With r2SCAN+rVV10, we obtain for LiSr4SbS3 (P63/mmc) a ρ of 3.87 g/cm³, an energy relative to the most stable decomposition products of 52 meV/atom and an energy of cohesion of 4.37 eV per atom.

Calculations on Ta4Ti13O4N15 (No. 164) with r²SCAN yield a ρ of 7.37 g/cm³, an energy relative to the most stable decomposition products of 72 meV/atom, an energy of cohesion of 6.86 eV per atom and a total DOS at the Fermi energy of 0.37 per eV per atom.